Calculated properties

## NaNbO3 in R3c
PBE0@PBE results
computed band gap Eg: 5.48 eV
experiment: NaNbO3 (Pbcm): band gap = 3.4 eV (approximate typical value)

## orthorhombic La2Ti2O7 in Cmc21, no. 36, Y_La center (12-fold site), 1 out of 8
r²SCAN results
computed largest energy gap near the Fermi level: 3.357 eV
computed energy gap between occupied and unoccupied states: 3.357 eV
experiment: undoped La2Ti2O7 (monoclinic perovskite, P21): band gap = 3.8 eV

## Co in Fd-3m, (001) surface, 6.0 Å film
GGA-PBE results
computed band gap Eg: 0.00 eV
experiment: bulk Co (phase not stated): band gap = 0 eV (a metal, no gap)

## HfSn4S10 in C2/m, no. 12
HSE results
computed Eg^dir: 1.901 eV

## HfOS in P213, no. 198, (001) surface, 5.6-Å-thick slab
GGA-PBEsol results
valence band maximum below the vacuum level: 5.74 eV

## NbW2SiGe5 in Cm, (010) surface, 4.7 Å film
GGA-PBE results
electronic density of states near the Fermi level (within about 0.2 eV): 0.616 states/eV per atom

## Na2Ag3Cl5 in C2/m, no. 12
r²SCAN results
remark: doubtful
mh* (harmonic average over directions): 1.217 m0

## FeCoNi2 in Pmmm, no. 47
MACE-MPA-0 (machine-learned potential) results
volume per atom: 11.2 A^3/atom

## TaNb3 in Fm-3m, no. 225
DFT-LDA results
electronic density of states near the Fermi level (within about 0.2 eV): 1.468 states/eV per atom
avg. Fermi velocity vF: 5.328 10⁵ m/s

## cubic InN, neutral v_N center, in the indium-rich limit, using a cell of 32 atoms
GGA-PBEsol results
defect formation energy: 1.41 eV

## SiC in I4/mmm, no. 139, neutral Si_C center, +2% biaxial (001) strain, 32-atom supercell, Si-rich conditions
GGA-PBE results
remark: doubtful: it includes the strain energy of another functional's geometry
defect formation energy: 5.49 eV

## InGa2P3 in P63mc, no. 186, neutral v_In center, cell size N_atoms = 36
HSE results
remark: doubtful: the moment doesn't fit the electron count, so bands are partly filled on this k-mesh
computed largest energy gap near the Fermi level: 0.428 eV
computed energy gap between occupied and unoccupied states: 0.000 eV
net spin magnetic moment per cell: 2 μB
largest on-site spin moment: 0.354 μB

## Pt2Ga3 in P-3m1, no. 164
GGA-PBEsol results
electronic density of states near the Fermi level (within about 0.4 eV): 0.229 states/eV per atom

## Mn2GaSi in Pmn21, no. 31, (100) surface, 7.7-Å-thick slab
DFT-LDA results
net magnetic moment μ: 1.24 μ_B/atom

## Mg2Pt3O8 in R-3m, (0001) surface, 14.5 Å film
HSE06@PBE results
computed band gap Eg: 3.06 eV

## W4Te3SSe4 in Pm, no. 6
DFT-LDA results
remark: doubtful: it includes the strain energy of another functional's geometry
energy of mixing ΔE_mix (reference states: WSSe and WTeSe, both in space group Pm): -1.122 meV/atom